DFT results

formula  space group  system  functional  remark  result
tetragonal AlTiN2  I4_1/amd  He trapped at a vacancy of N, He environment Ti_2Al_1N_3  RPBE on rescaled r²SCAN geometries  not checked against measurements  binding energy of interstitial He to the vacancy (positive if they attract, without zero-point energy) 1.39 eV; binding energy of interstitial He to the vacancy (positive if they attract, with zero-point energy from r2SCAN) 1.43 eV
α-aluminium oxide  -  Ge_Al–Ca_Al center, charge +1, spin 1/2, about C1 symmetry, nucleus: Al with 6 O at 1.80 to 2.01 Å, 1.99 Å from the atom with the most spin  HSE06  -  net spin on the atom (in its Voronoi cell) -0.007 electrons; net s spin on the atom (in its PAW sphere) -0.002 electrons; net p spin on the atom (in its PAW sphere) -0.003 electrons; net d spin on the atom (in its PAW sphere) -0.002 electrons